With DFT (PBEsol), we obtain for the (112) surface of ZrWMo (Imma) a surface energy of 3.07 J/m2. Calculations on tetragonal La2BeO4 (I4/mmm) with DFT (r2SCAN) yield a shear modulus of 92 GPa and a Young's modulus of 236 GPa. Calculations on trigonal Y10Al3Th4N12 (P-3m1) with DFT (r2SCAN) yield a bulk modulus of 140 GPa. With DFT (r2SCAN), we obtain for cubic Hf4Co7Si4 (P-43m) a bulk modulus of 194 GPa. With r2SCAN+rVV10, we obtain for Ga2S3 (R-3m) a net moment of 0.00 μB/atom. Calculations on the neutral Bi vacancy (VBi) in rhombohedral NaLiBi2Te2Se2 (R-3m) (at the Bi-rich extreme) with r2SCAN+rVV10 yield a defect formation energy of 2.92 eV. With r2SCANh, we obtain for monoclinic Na11AgBiNb3O16 (Cm) a computed least direct gap of 2.61 eV, a density of 4.64 g/cm³ and an energy above competing phases of 23 meV/atom. Calculations on orthorhombic BePtBr6 (C2221) with hybrid DFT (HSE06) yield a computed least direct gap of 2.36 eV and a computed band gap with spin-orbit coupling of 2.29 eV. With r2SCAN+U, we obtain for tetragonal CuBO2 (I-42d) a net moment of 0.00 μB/atom. With DFT (r2SCAN), we obtain for tetragonal BaSr2IF5 (P4/nmm) a volume of 21.2 Å³/atom. With G0W0 with spin-orbit coupling, we obtain for rhombohedral AgIn(CO3)2 (R-3) a computed band gap of 4.96 eV. With DFT (r2SCAN), we obtain for tetragonal RbMgSb (P4/nmm) a net moment of 0.00 μB/atom.